Computed values

We ran ωB97X-D3(BJ) on the transition state of the gas-phase oxidative addition Ir(hfac)(CO) + CH3OH → IrH(CH3O)(hfac)(CO) (singlet path; hfac: hexafluoroacetylacetonate) and found that its absolute frequency of the imaginary mode is 1175 1/cm and its net Hirshfeld charge on the first reactant moiety is 0.03 e.
We ran HSE06 on a Ge dangling bond (backed by three Ge) with added F near the interface of GeO2 on Ge(001) (model 2) (located in Ge, interface 1 at a distance of 2.3 Å) (remark: one site in one model; the site was built around H, so may be tight; a lower structure may be missing; not checked against measurements) and found that its BE w.r.t. interstitial F at 8.8 Å into Ge (BE > 0 if bound, E$_F$ = E$_{VBM}$ of Ge) is 2.21 eV, its energy gained on trapping F from an interstitial site 8.8 Å deep in the Ge with E$_F$ at Ge midgap is 1.77 eV and its binding energy relative to interstitial F at a depth of 8.8 Å in the Ge (positive if bound) with the Fermi level at the Ge conduction band minimum is 1.10 eV.
When the etch step (*Si)(*SiH)SiBr2 → the surface without it + SiBr2(g) (SiBr2 leaving; once the site has reacted with 1 HBr) on H-Si(110) surface with each top Si atom singly terminated (lateral cell size: 1.25 nm²) is calculated with HSE06-D3(BJ)//r²SCAN+rVV10 (remark: r2SCAN+rVV10 missed its lab check on desorption), the ΔE for the reaction giving separated products is 1.62 eV and the desorption energy of the gas-phase product is 0.64 eV.
We ran PBEsol on HSE06 geometries on a calcium substitutional on gallium complexed with a lithium interstitial defect in wurtzite gallium mononitride (charge +1, spin 1/2, about Cs symmetry, nucleus: N with 3 Ga at 1.96 to 2.00 Å and 1 Ca at 2.17 Å, with the most spin) and found that its isotropic ¹⁴N hfcc is 18.1 MHz, its ¹⁴N anisotropic hyperfine constant b (A∥ = a + 2b) is 21.6 MHz, its C$_Q$(¹⁴N) is 0.84 MHz and its spin density integrated over the atom's Voronoi cell is 0.460 electrons.
We ran CCSD(T)//ωB97X-D3(BJ) on the gas-phase protolysis TaBr2Cl3 + HCl → TaBrCl4 + HBr (remark: the same calculation in ωB97M-V missed its lab check on activation energies; its basis overbinds saddles with such heavy atoms, so the barrier is probably too low) and found that its 298 K activation enthalpy for the singlet channel measured from the separated-reactant asymptote is 13.9 kJ mol⁻¹.
When an O atom (bonded to 3 Ga; 2.25 Å from the defect) at an O vacancy (charge +2; the missing O was bonded to 2 Ga and 1 Zn; nearest metals Ga at 2.3 Å, Ga at 2.5 Å, Ga at 2.6 Å, Zn at 3.1 Å and Ga at 3.4 Å) in amorphous gallium-zinc oxide (2:1 Ga:Zn) is calculated with LAK on r²SCAN geometries (remark: such values missed their lab check; a learned potential made the glass), the ¹⁷O C_Q is 6.33 MHz.
When the reaction As-As + HF → As-F + H-As of one molecule with one As-As bond in As$_2$Se$_3$ in the amorphous state (at one typical 2.46 Å bond, attacked As bonded to 2 Se and 1 As, leaving As bonded to 2 Se and 1 As at 88° and 105° to the bond) is calculated with PBE0-D3(BJ) on r²SCAN+rVV10 geometries (remark: the same calculation in r2SCAN+rVV10 missed its lab check on reaction energies; a learned potential made the glass), the reaction energy ΔE referenced to the isolated molecule and the bare glass, negative if favorable is 0.61 eV.
When the removal of one surface atom as Rh(g) on Rh(111) + 5.4 S/nm² (adsorbed on the bare surface) (in-plane supercell area: 0.75 nm2) is calculated with r²SCAN+rVV10 (remark: not checked against measurements; an upper bound; r2SCAN+rVV10's magnetism here may be an artefact), the E$_{removal}$ (easiest site found, any ligands from the surface) is 7.43 eV.
When a cobalt substitutional on titanium in anatase (titanium(IV) oxide) (total spin moment of 3 μB in the +2 charge state and 2 μB in the +1 charge state, with a metastable structure in the +2 charge state) is calculated with r²SCAN (remark: the same atoms are lower as another defect), the configuration coordinate displacement ΔQ for the +2/+1 transition is 1.64 amu^½ Å and the maximum atomic displacement between charge states +2 and +1 is 0.11 angstrom.
When a lithium substitutional on zirconium in tetragonal zirconium(IV) oxide is calculated with r²SCAN (remark: the spin is unsure; this charge state isn't settled), the local magnetic moment on the Li atom in charge state +3, within its PAW sphere is 0.00 Bohr magnetons, the local magnetic moment on the Li atom in charge state +2, within its PAW sphere is 0.00 Bohr magnetons and the local magnetic moment on the Li atom in charge state 0, within its PAW sphere is 0.00 Bohr magnetons.
When an oxygen substitutional on phosphorus complexed with a silicon substitutional on indium in zinc-blende indium monophosphide in F-43m (charge +1, spin 1/2, about Cs symmetry, nucleus: In with 4 P at 2.55 to 2.59 Å, 4.19 Å from the atom with the most spin, mean of 2 alike) is calculated with HSE06 (remark: this charge is never the stable one; the isotropic part lacks core polarization), the Fermi contact hyperfine parameter a of ¹¹⁵In is 61.6 MHz and the ¹¹⁵In anisotropic HF coupling A$_{aniso}$ (A∥ = A$_{iso}$ + 2A_aniso) is 2.65 MHz.
When an O atom (bonded to 3 In; 2.14 Å from the defect) at interstitial H (charge -1; as a hydroxyl; nearest metals Ga at 2.5 Å, In at 2.6 Å, In at 2.6 Å, Ga at 2.6 Å and In at 3.1 Å) in amorphous In-Ga-Zn oxide (In:Ga:Zn = 3:1:1) is calculated with LAK on r²SCAN geometries (remark: such values missed their lab check; a learned potential made the glass; metals trap two of the electrons, and in HSE06 such forms are almost never as stable as charge +1), the ¹⁷O C_Q is 3.75 MHz.
We ran r²SCAN on r²SCAN+rVV10 geometries on one N2 molecule in Si$_2$N$_2$O in the amorphous state (at one cell's bottleneck, in a ring of 7 Si, 5 N and 2 O atoms, centred 1.54 Å from the nearest atom of the undisturbed glass, closest contact N to O 2.27 Å) (remark: not checked against measurements; a learned potential made the glass; for the intact gas, which may also react with the glass) and found that its permeation barrier (highest point on the lowest-barrier path through the glass, relative to the free gas) is 4.74 eV and its activation energy for diffusion, from the most stable site to the top of the easiest path through the glass is 3.82 eV.
We ran LDA on wurtzite AlN with Mg on 8.33% of the cation sites and Ge on 8.33% of the cation sites (stress-free, one quasi-random Al40Mg4Ge4N48 cell, uniform polarization reversal through the layered hexagonal structure) (remark: not checked against measurements) and found that its transition-state energy for polarization switching, relative to the initial polar state is 195.4 meV per formula unit, its total energy change on polarization reversal with the dopant configuration frozen is 2.2 meV per formula unit and its half the switched polarization along c is 135.1 μC/cm2.
When gaseous MoCp2H (name: bis(cyclopentadienyl)hydridomolybdenum) is calculated with binary-encounter-Bethe (BEB) theory on G0W0 levels//ωB97X-D3(BJ) (remark: not checked against measurements), the total ionization cross section at an incident electron energy of 50 eV is 31.3 Å², the total ionization cross section at an incident electron energy of 70 eV is 32.4 Å², the total ionization cross section at an incident electron energy of 100 eV is 31.0 Å², the total ionization cross section at an incident electron energy of 200 eV is 24.1 Å², the total ionization cross section at an incident electron energy of 500 eV is 14.0 Å² and the total ionization cross section at an incident electron energy of 1000 eV is 8.43 Å².
We ran RPBE//r²SCAN+rVV10 on the ligand transfer F* + GeCl4 → Cl* + GeFCl3, which hands Cl to a top Ga atom (originally bonded to 5 F) on GaF$_3$(01-12) slab at its fivefold-coordinated site (in-plane supercell area: 2.01 nm2) (remark: not checked against measurements; the ligand ends on another atom) and found that its E$_{rxn}$, isolated reactants to isolated products is -0.03 eV and its product desorption energy is -0.86 eV.
When perovskite BaTiO3 with 4 Sr for Ba and 4 Hf for Ti in 8 formula units (one quasi-random cell, stress-free, space group P1, pseudocubic axes a ≤ b ≤ c, single domain at 0 K and fixed strain) is calculated with LDA (remark: the same calculation in r2SCAN+rVV10 missed its lab check; the cell is polar, so this may be a frozen ferroelectric's response), the smallest eigenvalue of the static dielectric tensor is 47.1, the intermediate principal static relative permittivity is 58.6 and the largest principal static dielectric constant is 65.1.
When the surface reaction Si$_2$H$_6$(a) → SiH$_3$SiH$_2$(a) + H(a) on the Si termination of NiSi$_2$(111) in the presence of 15.6 preadsorbed Si atoms per nm² (periodic surface cell of 1.15 square nanometres) is calculated with RPBE//rev-vdW-DF2, the TS energy vs. gas-phase reactant is 1.10 eV.
When an O atom (neighbours Ga at 1.82 Å (which has 4 O), In at 2.06 Å (6 O), In at 2.20 Å (4 O); 2.41 Å from the defect) at an O vacancy with one H 2.6 Å away (charge -1; as H on metal; the missing O was bonded to 3 In; the metals nearest to the vacant site are In at 1.5 Å, In at 2.0 Å, In at 2.3 Å, Ga at 3.1 Å and Zn at 3.2 Å) in amorphous 2:3:1 indium-gallium-zinc oxide is calculated with LAK on r²SCAN geometries (remark: such values missed their lab check; a learned potential made the glass; metals trap two of the electrons, and in HSE06 such forms are almost never as stable as charge +1), the ¹⁷O C_Q is 4.06 MHz and the EFG asymmetry parameter η is 0.56.
When a lone Pt adatom on bare wurtzite ZnO(10-10) is calculated with HSE06//r²SCAN+rVV10 (remark: the same calculation in r2SCAN+rVV10 missed its lab check on barriers; the adatom is metastable, as it's lower once it enters or rearranges the surface), the adatom migration barrier for hopping in the most favorable direction is 0.775 eV and the hopping diffusion barrier along the second easiest direction is 1.499 eV.
We ran r²SCAN on a Zn atom (bonded to 4 O; 3.21 Å from the defect) at interstitial H (charge -1; as H on metal; nearest metals Zn at 1.7 Å, Zn at 1.7 Å, Zn at 2.9 Å, Zn at 3.1 Å and Zn at 3.2 Å) in amorphous indium-zinc oxide (1:5 In:Zn) (remark: such values missed their lab check; a learned potential made the glass; usually not the lowest form at this charge) and found that its zinc-67 quadrupolar coupling C_Q is -22.7 MHz and its EFG asymmetry parameter η is 0.64.
When the band of the antisymmetric Si-C stretch of CH3 bonded to Si (mixed with the rock of CH3 bonded to Si; 2 modes per cell) at the reacting site after the step SiMe3(NMe2) → SiMe3* + NMe2* on pristine Al(111) (slab model with a cell area of 1.1 nm²) is calculated with r²SCAN+rVV10 (remark: such values missed their lab check in r2SCAN+rVV10; the product may have lower forms), the lowest harmonic normal-mode frequency within the band is 666 1/cm and the harmonic frequency ω of the band's highest-frequency mode is 682 1/cm.
When Zn on Ga's site next to a vacancy of Ga in zinc-blende GaAs in F-43m (net spin 1 μB at charge -1 and 0 μB at charge -2) is calculated with HSE06 + one-dimensional multiphonon theory (remark: the same atoms are lower as another defect; the spin is unsure; the pair isn't bound at some charges; from an extrapolated curve; other routes probably dominate; such values missed their lab check badly, and real capture can be far faster), the direct multiphonon electron capture cross-section at 300 K, charge state -1 is 3.1e-24 cm², the direct multiphonon electron capture cross-section at 450 K, charge state -1 is 3e-22 cm², the direct multiphonon electron capture coefficient at 300 K for the defect in charge state -1 is 1.5e-16 cm³/s, the hole capture cross-section σ$_p$ at 300 K via direct multiphonon emission, defect charge q = -2 before capture is 1e-15 cm², the hole capture cross-section σ$_p$ at 150 K via direct multiphonon emission, defect charge q = -2 before capture is 3.2e-17 cm² and the hole capture cross-section σ$_p$ at 450 K via direct multiphonon emission, defect charge q = -2 before capture is 5.6e-15 cm².
We ran harmonic transition-state theory on rev-vdW-DF2 on the reaction ZrCp2Cl2* → ZrCpCl2* + (Cp)* on Al-terminated D023-ZrAl3(110) (remark: this method missed its lab check on barriers; DFT didn't follow the whole path) and found that its log10 of the forward rate coefficient in s⁻¹ at 200 °C is 1.5, its log10 of the forward rate coefficient in s⁻¹ at 300 °C is 3.6, its log10 of the forward rate coefficient in s⁻¹ at 400 °C is 5.1, its log10 of the reverse rate constant in s⁻¹ at 300 °C, per site at unit coverages is -2.1 and its log10 of the reaction probability per gas-surface collision at 300 °C is -5.5.
When the band of the free N-H stretch of weakly hydrogen-bonded NH2 bonded to Si (one mode per cell) at the reacting site before the step N-HfCl2(NH2)* + NH3 → N-HfCl(NH2)2* + HCl (earlier: HfCl4 binds at N-H and loses Cl as HCl, then NH3 replaces the grafted group's Cl with NH2, releasing HCl) on (0001) surface of β-Si$_3$N$_4$ bearing 6.0 NH$_2$ and 6.0 NH per square nanometer (slab model with a cell area of 1.5 nm²) is calculated with r²SCAN+rVV10 (remark: not checked against measurements), the infrared intensity per cell for polarization perpendicular to the surface is 1.0 km/mol.
When the reaction Ni(dmap)2* → Ni(CH3N(CH3)CHCH(CH3)O)(dmap)* + H* on Ni/Si-terminated NiSi(111) precovered with 3.9 CH3 per nm² (1.54 nm² cell, dmap: 1-dimethylamino-2-propoxide) is calculated with r²SCAN+rVV10//rev-vdW-DF2 (remark: the same calculation in rev-vdW-DF2 missed its lab check on clean surfaces' barriers; the layer rearranges into a higher form than its reference, and a lower one may exist), the TS energy vs. gas-phase reactant is -0.75 eV.
We ran r²SCAN+rVV10//rev-vdW-DF2 on SiI$_2$CH$_3$* on tetragonal MoSi$_2$(110) (Mo/Si termination) (remark: the same calculation in rev-vdW-DF2 missed its lab check) and found that its formation energy relative to CH$_4$(g), SiH$_4$(g), HI(g) and H$_2$(g) is -3.76 eV.
When an Al vacancy near the interface of SiO$_2$ on polar Al$_{0.25}$Ga$_{0.75}$N surfaces (0.6 Å into the Al0.25Ga0.75N from interface 1, the metal face, (0001), of Al0.25Ga0.75N against SiO2, at a site bonded to 3 N + 1 O) is calculated with HISS (remark: one site in one model; a metastable level in HSE06; includes a wider rearrangement of the stack; the same calculation in HSE06 missed its lab check), the (+2/+1) charge transition level above the VBM of Al$_{0.25}$Ga$_{0.75}$N is 2.13 eV.
When H atom transfer from adsorbed COOH to the Al-terminated Ni$_2$Al$_3$(10-11) surface, leaving CO$_2$* is calculated with RPBE//rev-vdW-DF2, the activation energy (E$_a$) relative to the adsorbed reactant state is 1.14 eV.
When a tungsten interstitial defect in sphalerite (zinc monosulfide) is calculated with HSE06 (remark: a lower state may be missing; spin-orbit coupling matters here, and is left out; less sure for a partly filled d or f shell; the host's gap may be too narrow; this method missed its lab check), the (0/1−) defect level above the top of the valence band is 3.25 eV and the (0/1−) defect level below the bottom of the conduction band is 0.13 eV.
When the reaction F(g) → F(surface) on initially bare 4H-SiC(11-20), after adsorbing 3.7 F per nm² (1.07 nm² cell) is calculated with HSE06//r²SCAN+rVV10 (remark: r2SCAN+rVV10 missed its lab check on metals), the mean energy of reaction for building up this coverage from zero is -5.28 eV.
We ran HSE06 on C on O's site next to Zn on Al's site in alpha-Al2O3 in R-3c (charge -1, spin 1, about C1 symmetry, nucleus: Al with 5 O at 1.87 to 2.01 Å and 1 C at 1.91 Å, 1.91 Å from the atom with the most spin) and found that its ²⁷Al quadrupolar coupling constant is -13.6 MHz, its EFG asymmetry parameter η is 0.12, its spin density integrated over the atom's Voronoi cell is 0.012 electrons, its l = 0 projected spin population in the atom's PAW sphere is -0.005 electrons, its PAW-sphere p spin population of the atom is -0.004 electrons and its d-projected spin magnetization within the atom's PAW sphere is 0.006 electrons.